Computed values

crystal  space group  functional  result
La₆AgAu₃  #11  r²SCAN  mean Bader charge (La) 1.18 e; mean Bader charge (Ag) -1.66 e; mean Bader charge (Au) -1.81 e
Zn₂As₂O₇  #15  r²SCAN  mean Bader charge (Zn) 1.45 e; mean Bader charge (As) 2.87 e; mean Bader charge (O) -1.23 e
SrAu2ZnIn  I-4m2  r²SCAN  mean Bader charge (Sr) 1.46 e; mean Bader charge (Au) -1.08 e; mean Bader charge (Zn) 0.25 e; mean Bader charge (In) 0.44 e
Co4Ni4Pt5  I4/m  r²SCAN  mean Bader charge (Co) 0.50 e; mean Bader charge (Ni) 0.14 e; mean Bader charge (Pt) -0.51 e